r2SCAN+rVV10 predicts that yttrium and phosphorus co-doped Hf0.5Zr0.5O2, antipolar orthorhombic phase (Pbca), at 6.25% and 6.25% of cation sites, respectively (stress-free, one quasi-random Hf14Zr14Y2P2O64 cell) has an effective coordination number of Y of 6.2, a mean bond length of Y of 2.255 Å, an effective coordination number of Hf of 6.6, a mean bond length of Hf of 2.125 Å, an effective coordination number of Zr of 6.4 and a mean bond length of Zr of 2.138 Å.
r2SCAN+rVV10 gives HfO2 in the tetragonal P42/nmc phase with 3.12% yttrium and 3.12% vanadium substitution on the cation sublattice (stress-free, one quasi-random Hf30YVO64 cell) (remark: the tetragonal cell is distorted, and is tetragonal only on average) an effective coordination number of Y of 7.7, a mean bond length of Y of 2.311 Å, an effective coordination number of Hf of 6.5, a mean bond length of Hf of 2.129 Å, an effective coordination number of V of 4.0 and a mean bond length of V of 1.733 Å.
r2SCAN+rVV10 gives m-HfO2 (space group P21/c) with substitutional Y at 3.12% of cation sites and H at 1.56% of anion sites (stress-free, one quasi-random Hf31YO63H cell) an effective coordination number of Y of 6.9, a mean bond length of Y of 2.236 Å, an effective coordination number of Hf of 6.7, a mean bond length of Hf of 2.125 Å, an effective coordination number of O of 3.4 and a mean bond length of O of 2.129 Å.
r2SCAN+rVV10 gives antipolar orthorhombic (Pbca) ZrO2 with Y on 12.5% of the cation sites and compensating vacancies on 3.12% of the O sites (clamped to the polar phase's (111) plane at +2% biaxial strain, in its own lowest orientation, one quasi-random Zr28Y4O62 cell) an effective coordination number of Y of 6.7, a mean bond length of Y of 2.301 Å, an effective coordination number of Zr of 6.5, a mean bond length of Zr of 2.151 Å, an effective coordination number of O of 3.4 and a mean bond length of O of 2.163 Å.